Computed values

1. Mn-Fe-Sn compound Mn5FeSn2 (Amm2): PBE density of states within about 0.2 eV of the Fermi energy 0.771 states/eV per atom, spin polarization near EF 12.12 %, largest on-site spin moment 1.646 Bohr magnetons
2. Mn3Fe5 (Cmm2), at 12 GPa: PBEsol density of states within about 0.2 eV of the Fermi energy 1.308 states/eV per atom, spin polarization near EF 38.75 %, largest on-site spin moment 2.048 Bohr magnetons
3. TiWGe2Si2 (C2): rSCAN density of states within about 0.2 eV of the Fermi energy 0.310 states/eV per atom
4. Mo-Ag compound MoAg (Pm-3m): PW91 density of states within about 0.2 eV of the Fermi energy 1.400 states/eV per atom, total energy with respect to the Cmmm structure 459.9 meV/atom
5. Ti4VCN4 (R3m), biaxial ε∥ = +1.5%, (0001) plane: PBE density of states within about 0.2 eV of the Fermi energy 0.481 states/eV per atom, strain energy 7.127 meV/atom, direction-averaged in-plane stress σip (positive for tension) 7.963 GPa
6. titanium hafnium silicide TiHfSi (P63/mmc), biaxial ε∥ = +1.2%, (0001) plane: PBEsol (remark: doubtful) density of states within about 0.2 eV of the Fermi energy 0.369 states/eV per atom
7. tungsten digermanide (I4/mmm): PBEsol density of states within about 0.2 eV of the Fermi energy 0.280 states/eV per atom, Fermi velocity averaged over the Fermi surface 4.644 10⁵ m/s
8. AgBiPBr (Pm), pressurized to 1.5 GPa: LDA density of states within about 0.2 eV of the Fermi energy 0.240 states/eV per atom
9. Ni2NCl (P-4m2): PBE (remark: doubtful) density of states within about 0.2 eV of the Fermi energy 0.463 states/eV per atom
10. CoAlCu2 (P4mm): PBEsol density of states within about 0.2 eV of the Fermi energy 0.507 states/eV per atom, Fermi velocity averaged over the Fermi surface 3.655 10⁵ m/s, spin polarization near EF 10.57 %, largest on-site spin moment 0.248 Bohr magnetons, free-carrier plasma energy averaged over all directions 4.432 eV, intraband plasma energy for polarisation parallel to the basal plane 4.716 eV
11. LaCuAl3 (I4mm): RPBE density of states within about 0.2 eV of the Fermi energy 0.285 states/eV per atom
12. titanium molybdenum sulfide TiMoS4 (Pm): r2SCAN density of states within about 0.2 eV of the Fermi energy 0.518 states/eV per atom
13. Mn-Zn compound MnZn3 (P63/mmc), -1% uniaxial strain parallel to [1-100]: PBEsol density of states within about 0.2 eV of the Fermi energy 0.425 states/eV per atom, spin polarization near EF -17.96 %, largest on-site spin moment 2.991 Bohr magnetons, strain energy 0.468 meV/atom, uniaxial stress (tension positive) -1.210 GPa [measured: unstrained MnZn3 (α): ordered moment 2.5 μB (for Mn, neutron diffraction)]
14. Pd-Sn compound PdSn (Pm-3m): TPSS density of states within about 0.2 eV of the Fermi energy 0.452 states/eV per atom, Fermi velocity averaged over the Fermi surface 8.347 10⁵ m/s, total energy with respect to the Pnma structure 124.9 meV/atom
15. iridium nickel germanide IrNiGe2 (Pmn21): SCAN density of states within about 0.2 eV of the Fermi energy 0.178 states/eV per atom
16. Li-Ga compound LiGa2 (Fm-3m): r2SCAN+D3(BJ) density of states within about 0.2 eV of the Fermi energy 0.335 states/eV per atom, Fermi velocity averaged over the Fermi surface 12.85 10⁵ m/s
17. SrZnOsO4 (I4mm), at 1.5 GPa: r2SCAN+SOC density of states within about 0.2 eV of the Fermi energy 0.396 states/eV per atom
18. antimony (Fm-3m): WC+SOC density of states within about 0.2 eV of the Fermi energy 0.706 states/eV per atom, Fermi velocity averaged over the Fermi surface 13.21 10⁵ m/s
19. B2 AlIr (Pm-3m): PBE (remark: doubtful) density of states within about 0.2 eV of the Fermi energy 0.284 states/eV per atom
20. sodium lithium oxide NaLiO4 (P2/m): PBEsol (remark: doubtful: the average over energy may be far from the value at the Fermi level itself, and can even change the other way) density of states within about 0.2 eV of the Fermi energy 0.905 states/eV per atom
21. FeCoB2 (I-4m2): LDA density of states within about 0.2 eV of the Fermi energy 0.590 states/eV per atom, spin polarization near EF -42.72 %, largest on-site spin moment 1.449 Bohr magnetons
22. Fe-Mn compound FeMn (Pm-3m), pressurized to 10 GPa: MS2 density of states within about 0.2 eV of the Fermi energy 0.740 states/eV per atom, Fermi velocity averaged over the Fermi surface 4.475 10⁵ m/s, spin polarization near EF 77.81 %, largest on-site spin moment 2.309 Bohr magnetons
23. cadmium tin selenide CdSnSe2 (P-6m2): r2SCAN+rVV10 density of states within about 0.2 eV of the Fermi energy 0.197 states/eV per atom
24. dhcp aluminum, biaxial ε∥ = +2%, (0001) plane: r2SCAN density of states within about 0.2 eV of the Fermi energy 0.378 states/eV per atom, Fermi velocity averaged over the Fermi surface 13.60 10⁵ m/s, strain energy 6.508 meV/atom, direction-averaged in-plane stress σip (positive for tension) 2.871 GPa